Computed values

The (11-20) surface of Hf2AsP (R3m) (5.5 Å film) was studied in r²SCAN, where its density of electronic states g(E) within roughly 0.2 eV on either side of the Fermi level equals 0.419 states/eV per atom. Within r²SCAN, a (0 0 1) slab of tetragonal Pd₄As (#114) (d_slab = 5.7 Å) is found to have an E_surf of 1.51 J m⁻². V(N)⁰ (next to 4 In and 2 Y) in monoclinic Y₃ScIn₄N₈ (#8) (vs. pure elements, 32 atoms/cell) was studied in MS1 (remark: doubtful: it includes the strain energy of another functional's geometry), where its defect formation enthalpy ΔHf equals 1.92 eV. Within HSE06, the (11-20) surface of Zr2TaC2N (P3m1) (8.1 Å film) (remark: doubtful: it includes the strain energy of another functional's geometry) is found to have an E_surf of 3.14 J m⁻². Within HSE06, a (1 1 0) slab of tetragonal Sr₄Mg₅La (#123) (d_slab = 5.7 Å) is found to have a calculated bandgap of 0.00 eV. A (1 0 0) slab of tetragonal SrCo₂N₂ (#140) (d_slab = 12.0 Å) was studied in HISS+SOC, where its calculated minimum direct band gap equals 0.810 eV. Pd(Ti)⁰ in cubic TiPdNi₄ (#216) (vs. pure elements, 24 atoms/cell) was studied in HSE06 (remark: doubtful: it includes the strain energy of another functional's geometry), where its defect formation enthalpy ΔHf equals 2.73 eV. Pb substituting for Ca in BaCaS2 (P63/mmc) (1 in 8) was studied in HSE06, where its calculated widest gap in the density of states around EF equals 2.863 eV and its calculated gap between the highest occupied and lowest unoccupied levels equals 2.863 eV.